Calculations on non-crystalline Al–Ti–Zr–O (18.2 at.% Al, 10.2 at.% Ti, 8 at.% Zr and 63.6 at.% O) with r2SCAN+rVV10 (remark: a learned potential made the glass) yield a density (d) of 4.092 g/cm^3, a Young's modulus of elasticity of 148 GPa, an average coordination number of the cations of 5.42, a mean bond length of 1.947 Å and a ΔE_f of -3.34 eV/atom.
Calculations on amorphous La66Si19Zr15 oxide with r2SCAN (remark: a learned potential made the glass) yield a static relative permittivity of 20.2.
With r2SCAN, we obtain for non-crystalline Al–Si–O–N (20.9 at.% Al, 18.5 at.% Si, 44.8 at.% O and 15.7 at.% N) (remark: a learned potential made the glass) a static relative permittivity of 7.44.
Calculations on non-crystalline In–Sn–Ga–Al–O (17 at.% In, 11.3 at.% Sn, 5.7 at.% Ga, 3.8 at.% Al and 62.3 at.% O) with r2SCAN (remark: a learned potential made the glass) yield a static relative permittivity of 15.3.
With r2SCAN, we obtain for amorphous Si76Ba14Al10 oxynitride with 16% N (remark: a learned potential made the glass) a static relative permittivity of 6.66.
With r2SCAN with HSE06's shift, we obtain for non-crystalline GeAsSe (atomic ratio Ge:As:Se = 44:25:31) (remark: a learned potential made the glass; this method failed a lab check: Tauc gap, between like materials) a theoretical optical band gap (Tauc) of 0.620 eV.
Calculations on non-crystalline Al–Y–Hf–O (22.4 at.% Al, 12.9 at.% Y, 3.9 at.% Hf and 60.8 at.% O) with r2SCAN+rVV10 (remark: a learned potential made the glass) yield a density (d) of 4.625 g/cm^3, a Young's modulus of elasticity of 137 GPa, an average coordination number of the cations of 5.29, a mean bond length of 2.040 Å and a ΔE_f of -3.50 eV/atom.
Calculations on non-crystalline AsTeSe (atomic ratio As:Te:Se = 27:59.9:13.1) with r2SCAN+D3 (remark: a learned potential made the glass) yield a formation energy E_f of 0.0880 eV/atom.
With r2SCAN with HSE06's shift, we obtain for non-crystalline AgGeTe (atomic ratio Ag:Ge:Te = 19:30:51) (remark: a learned potential made the glass) a refractive index at 1550 nm of 4.671.
With r2SCAN with HSE06's shift, we obtain for non-crystalline GaGeTe (atomic ratio Ga:Ge:Te = 15:8:77) (remark: a learned potential made the glass) a refractive index at 1550 nm of 4.179.
Calculations on amorphous As39Sb20S26.6Se14.3 with HSE06 (remark: a learned potential made the glass) yield a theoretical electronic band gap ignoring tail states of 1.92 eV.
Calculations on non-crystalline Zn–Si–O (35.1 at.% Zn, 9.9 at.% Si and 55 at.% O) with r2SCAN+rVV10 (remark: a learned potential made the glass) yield a density (d) of 4.713 g/cm^3, a Young's modulus of elasticity of 85.8 GPa, an average coordination number of the cations of 4.14, a mean bond length of 1.908 Å and a ΔE_f of -1.98 eV/atom.
Calculations on non-crystalline La–Al–Hf–Si–O (15.4 at.% La, 10.5 at.% Al, 6.4 at.% Hf, 5.3 at.% Si and 62.3 at.% O) with r2SCAN+rVV10 (remark: a learned potential made the glass) yield a density (d) of 5.641 g/cm^3, a Young's modulus of elasticity of 102 GPa, an average coordination number of the cations of 5.74, a mean bond length of 2.203 Å and a ΔE_f of -3.54 eV/atom.
Calculations on non-crystalline Al–Si–O–N (37.7 at.% Al, 4.7 at.% Si, 40.9 at.% O and 16.7 at.% N) with r2SCAN with HSE06's shift (remark: a learned potential made the glass) yield a theoretical optical band gap (Tauc) of 4.83 eV and a refractive index at 633 nm of 1.794.
With r2SCAN with HSE06's shift, we obtain for non-crystalline Al–La–Sr–O (31.8 at.% Al, 4.9 at.% La, 4.1 at.% Sr and 59.2 at.% O) (remark: a learned potential made the glass) a refractive index at 633 nm of 1.725.
With r2SCAN with HSE06's shift, we obtain for amorphous Ge40Si21Te21Se18 (remark: a learned potential made the glass) a refractive index at 1550 nm of 4.017.